First-principles data

Within GFN1-xTB (tight binding), GeSi7 (Cm) (+0.8% biaxial strain in the (010) plane) is found to have a reciprocal of the direction-averaged inverse hole effective mass of 0.286 m_0, a strain-induced change in total energy of 1.444 meV atom⁻¹ and an average in-plane stress (tensile positive) of 1.291 GPa.
Within r2SCAN meta-GGA, KRbCd2Ir2Cl12 (C2) (remark: doubtful) is found to have a reciprocal of the direction-averaged inverse hole effective mass of 3.052 m_0.
NaAlSe2 (I-42d) (under uniaxial strain of +1.6% in the [110] direction, other dimensions fixed) was studied in r2SCAN meta-GGA, where its reciprocal of the direction-averaged inverse hole effective mass equals 0.644 m_0, its strain-induced change in total energy equals 1.045 meV atom⁻¹ and its axial stress under uniaxial loading (tensile positive) equals 0.801 GPa.
Au2HgSiS3Se (Cm) was studied in BEEF-vdW (remark: doubtful: it relaxed to a cell whose proportions differ from the given one's by over 8%), where its reciprocal of the direction-averaged inverse hole effective mass equals 0.539 m_0.
Within DFT (PBEsol), Ag4InGaAl2S8 (Amm2) (remark: doubtful) is found to have a reciprocal of the direction-averaged inverse hole effective mass of 0.424 m_0.
HfZr2S2Se4 (P3m1) was studied in r²SCAN+D3(BJ), where its reciprocal of the direction-averaged inverse hole effective mass equals 0.290 m_0, its VRH shear modulus G equals 24.93 GPa, its modulus of elasticity (Hill average) equals 60.78 GPa, its C11 equals 129.8 GPa and its C12 equals 26.18 GPa.
Within r2SCAN meta-GGA, Ba3SrO4 (Amm2) is found to have a reciprocal of the direction-averaged inverse hole effective mass of 2.077 m_0.
Within r2SCAN meta-GGA, KCO2H (Cmcm) (+2% biaxial strain in the (100) plane) is found to have a reciprocal of the direction-averaged inverse hole effective mass of 2.399 m_0, a median of the optical transition energies of 12.93 eV, a strain-induced change in total energy of 0.672 meV atom⁻¹ and an average in-plane stress (tensile positive) of 0.629 GPa.